DFT results

| compound | symmetry | system | theory | remark | result |
|---|---|---|---|---|---|
| PtAl2 | Fm-3m | fluorite-type structure, in compression along [111], other stresses relaxed | r2SCAN meta-GGA | past the first instability in r2SCAN | [1-10] lateral strain at a longitudinal compressive strain of 20% 6.9 %; [1-10] lateral strain at a longitudinal compressive strain of 22% 7.6 %; [1-10] lateral strain at a longitudinal compressive strain of 24% 8.5 % |
| I transfer from adsorbed SiI2N(CH3)2 to the Si/Ti-terminated C54-TiSi2(131) surface (unit cell with a < b < c) to give SiIN(CH3)2* and I* | - | - | harmonic transition-state theory on rev-vdW-DF2 | this method missed its lab check on barriers; an adsorbate has partly split; no saddle was found on the path | log10 of the forward rate coefficient in s⁻¹ at 200 °C 12.9; log10 of the forward rate coefficient in s⁻¹ at 300 °C 13.0; log10 of the forward rate coefficient in s⁻¹ at 400 °C 13.0 |
| transition state in the aqueous cleavage of the Ge-Si bond of GeH(SiH3)(OH)-SiH3 (a cluster model of SiGe) by HF2⁻ with NH4⁺ | - | 3 further explicit waters, etchant at 1 mol/L, its parts already together, direct path with no adduct; at this point: Ge-F forms, Ge-Si breaks and 2 H transfers | B3LYP-D4/C-PCM | - | r(Ge–Si_leaving) 3.480 Å; imaginary frequency magnitude 670 cm⁻¹; forming Ge–F bond distance 1.848 Å; angle between the forming bond and the leaving-group bond 165 degrees |
| cubic diamond (C) | - | substitutional boron atom complexed with a substitutional silicon atom, charge 0, spin 1/2, about C3v symmetry, nucleus: Si with 3 C at 1.73 Å and 1 B at 1.83 Å, part of the defect, 1.83 Å from the atom with the most spin | r2SCAN on HSE06 geometries | the isotropic part lacks core polarization | Fermi-contact hyperfine coupling a for silicon-29 -141 MHz; b(²⁹Si) (A∥ = a + 2b) -44.3 MHz |
| amorphous InZnO_x (In/Zn = 1/5) | - | O atom (bonded to 4 Zn; 3.73 Å from the defect) at interstitial H (charge -1; as H on metal; nearest metals In at 1.8 Å, Zn at 2.7 Å, In at 2.8 Å, Zn at 2.9 Å and Zn at 2.9 Å) | LAK on r2SCAN geometries | such values missed their lab check; a learned potential made the glass; usually not the lowest form at this charge; includes a lasting rearrangement of the glass | ¹⁷O quadrupole coupling constant (C_Q) 2.08 MHz |
| reaction AlH(MeCp)* → AlH* + (MeCp)* on Al-terminated D023-ZrAl3(110) | - | - | optB88-vdW//rev-vdW-DF2 | this method puts whole depositions too far uphill | energy of reaction with all species adsorbed separately 0.23 eV |
| gaseous BH(iPr)2 | - | name: diisopropylborane | ωB97M-V//ωB97X-D3(BJ) | - | first vertical ionization energy 9.94 eV; adiabatic ionisation energy 9.04 eV |
| amorphous In-Zn oxide (In:Zn = 1:3) | - | O atom (bonded to 1 In and 2 Zn; to 1 In and 3 Zn without the defect; 2.84 Å from the defect) at interstitial H (charge -1; as H on metal; nearest metals Zn at 1.6 Å, Zn at 1.7 Å, In at 3.0 Å, Zn at 3.0 Å and In at 3.1 Å) | LAK on r2SCAN geometries | such values missed their lab check; a learned potential made the glass; the structure isn't a minimum in HSE06; usually not the lowest form at this charge; the sign means little, as η is near 1 | ¹⁷O quadrupole coupling constant (C_Q) 0.98 MHz |
| H-elimination step cyclo[C(CHCH3)CHCHCHCH]* → cyclo[C(CHCH2)CHCHCHCH]* + H* on an Rh(100) slab | - | - | rev-vdW-DF2 | not checked against measurements | energy of reaction with all species adsorbed separately -0.33 eV |
| β-Ga2O3 | C2/m | Os on Ga's site, charge +2, spin 3/2, on the Ga site with 6 O at a mean 2.00 Å, about Cs symmetry, nucleus: Ga with 4 O at 1.81 to 1.90 Å, 3.41 Å from the atom with the most spin, mean of 2 alike | DD-PBE0 on HSE06 geometries | - | ⁶⁹Ga quadrupole coupling constant 27.3 MHz; Voronoi spin population of the atom 0.007 electrons |
| La2O3 (amorphous) | - | reaction La-O + H2O → La-OH + H-O of one molecule with one La-O bond, at one 2.45 Å bond picked for a low transition state, with the attacked La bonded to 6 O, and the leaving O to 4 La at angles of 91°, 102° and 152° to the bond | r2SCAN on r2SCAN+rVV10 geometries | barely checked against measurements; a learned potential made the glass; other bonds change too; probably about 0.2 eV too low, to judge by coupled cluster on molecules; the search is unsure in glasses with a metal; next to no barrier is left with zero-point energy; the attacked bond doesn't fully break | E_a (from the molecule's lowest state next to the bond) 0.04 eV |
| amorphous GaZnO_x (Ga/Zn = 5/1) | - | Ga atom (bonded to 4 O at 1.82 to 1.86 Å), defect-free, quenched sample 7 | HSE06 on r2SCAN geometries | such values missed their lab check; a learned potential made the glass | C_Q(⁷¹Ga) -9.9 MHz |
| interstitial oxygen in amorphous indium gallium oxide (In:Ga = 2:1) | - | at a site where it rests at charge 0 as a peroxide ion, with O bonded to Ga at 2.07 Å, In at 2.31 Å, In at 2.55 Å, and O bonded to In at 2.14 Å, In at 2.19 Å, Fermi level at the conduction band minimum, against ½O2 | HISS | a learned potential made the glass; not checked against measurements, and a related check on crystals missed; one site in one model | defect formation energy, q = -2 -1.68 eV |
| LaAlO3 (amorphous) | - | one He atom, at one cell's lowest site, centred 2.49 Å from the nearest atom of the undisturbed glass, closest contact He to O 2.57 Å | r2SCAN on r2SCAN+rVV10 geometries | not checked against measurements; a learned potential made the glass; a lower site may be missing | ΔE_sol (free gas → dissolved state, negative if exothermic) 0.26 eV |
| unpassivated (110) face of rutile-structured GeO2 | - | ordered monolayer of the alcohol C10H5F17O (R-OH → RO* + H*, R = 1H,1H,2H,2H-perfluorodecyl, H* on a surface anion), 2.24 molecules per nm², 2 per cell | optB88-vdW on rev-vdW-DF2 geometries | this kind of calculation missed its lab check; sensitive to the slab's thickness; such changes were mostly too negative | work function shift relative to the uncoated surface, from the vacuum potential step in the absence of band bending -0.68 eV |
| aqueous etching of the Ge-O bond in a Ge(GeH3)2(OH)-OGeH3 cluster modelling native germanium oxide by anionic OH⁻ | - | 3 further explicit waters, etchant at 1 mol/L, associative path | r2SCAN-D4/SMD//B3LYP-D4 | this method missed its lab check | activation free energy at 25 °C (largest rise from the reactants or any earlier minimum) 33.3 kJ/mol; log10 of the Eyring rate constant per bond (s⁻¹) at 25 °C and 1 M etchant 7.0 |